Simulation summary

When BMe3 adsorbed on bare Cu(111) (adsorbed as the whole molecule, 1.14 per square nanometre) is calculated with r2SCAN+rVV10, the minimum non-bonding separation of adsorbate H from surface Cu is 2.68 Å.